formula, case, theory, remark, work function shift relative to the uncoated surface [eV]
bare Cu(100), "ordered monolayer of the sulfonic acid C18H38O3S (R-SO3H → RSO3* + ½ H2, R = octadecyl), 5.26 molecules per nm², 2 per cell", BEEF-vdW on rev-vdW-DF2 geometries, this kind of calculation missed its lab check; such changes were mostly too negative, -0.42